DFT results

formula & method & remark & result \\
\hline
Na2S(110)/CuGaSe2(110) & r2SCAN+rVV10 & - & work of separation 0.622 J/m²; shortest distance across 2.33 Å; interface dipole -1.52 eV \\
NaCl-type ScC & r2SCAN+rVV10 & - & work of adhesion to Cu(111) by r2SCAN+rVV10 2.20 J/m²; energy of the interface with Cu(111) by r2SCAN+rVV10 0.07 J/m²; wetting ratio with Cu(111) by r2SCAN+rVV10 0.59 \\
Fm-3m Au(100) on P212121 BaSiO3(001) & r2SCAN+rVV10 with HSE06 band edges & this method failed a lab check: a barrier's change between two metals on one substrate & electron barrier 3.42 eV; hole barrier 3.04 eV \\
SiSe2(010)/AlAs(110) & r2SCAN+rVV10 & - & work of separation 0.156 J/m²; shortest distance across 3.52 Å; interface dipole -0.123 eV \\